Computed values

HSE06 predicts that Rh8In (I4/mmm) (remark: doubtful: it includes the strain energy of another functional's geometry) has an E_form of -0.07 eV per atom.
r2SCAN gives CuPd3Ba3 (C2/m, No. 12) an E_form of -0.46 eV per atom.
r2SCAN+D3(BJ)-ATM gives CaLa2ZrO6 (P21/c) an E_form of -3.70 eV per atom.
r2SCAN+SOC predicts that IrZnIn2 (P63/mmc) (remark: doubtful: it includes the strain energy of another functional's geometry) has an E_form of -0.22 eV per atom.
r2SCAN+rVV10 gives GeSeTe (P21/m) an E_form of -0.10 eV per atom.
r2SCAN predicts that HfCu2S3 (C2/m, No. 12) has an E_form of -1.04 eV per atom.
r2SCAN predicts that PbK2Ge2Se4 (C2/m, No. 12) has an E_form of -0.75 eV per atom.
HSE06 predicts that W2Nb4Si3Ge (Amm2, No. 38) has an E_form of -0.50 eV per atom.
BEEF-vdW gives La6As2SbP3 (C2/m, No. 12) (remark: doubtful: it includes the strain energy of another functional's geometry) an E_form of -1.52 eV per atom.
LDA predicts that SnNi2U2 (P4/mbm, No. 127) (remark: doubtful: it includes the strain energy of another functional's geometry) has an E_form of -0.12 eV per atom.
PET-OMat-S (machine-learned potential) gives chalcopyrite silver aluminium sulfide an E_form of -0.77 eV per atom.
HSE06 predicts that alpha-nickel molybdate has an E_form of -1.82 eV per atom. Experiment gives it a formation enthalpy of -251.3 kcal/mol (298 K).